Computed values

We ran PBEsol on In$_{2}$AsSb (space group P-4m2) and found that its volume is 25.2 Å³ per atom.